Simulation summary

PbSnSTe [R3m], (11-20) surface, 8.6 Å film by HSE06 hybrid DFT => theoretical band gap 1.3 eV
ordered TaW0.5Mo0.5S4 [Pmm2], point defect Va_S⁰ (next to 2 Mo and 1 Ta), 24-atom supercell, elemental reference states by PBE+D3(BJ) => defect formation enthalpy ΔHf 3.3 eV
Co3Cu [Pm-3m], (111)-oriented surface, 8.2 Å thin film by DFT (PBEsol) => maximum atom-resolved spin moment 1.792 μB
Al2O3, (0001) slab, ~9 Å thick, outermost Al replaced by Ga by DFT (PBEsol) => theoretical minimum direct band gap 3.939 eV
Si2CGe [P-4m2], (100) surface, 15.6 Å film by DFT (PBEsol) => WF 4.4 eV
beta-SbO2, (001)-oriented surface, 9.2 Å thin film by DFT (PBEsol) => surface formation energy 1.2 J/m²
RuRhAl2 [P4/mmm], (110)-oriented surface, 6.3 Å thin film by DFT (PBEsol) => average nearest-neighbour interatomic distance 2.547 Å, vertical distance between the film's topmost and bottommost nuclei 4.198 Å, shortest interatomic distance 2.524 Å
ordered Sn0.2Si0.8C [Imm2] by DFT-LDA (remark: doubtful: it includes the strain energy of another functional's geometry) => ΔEf 0.0 eV per atom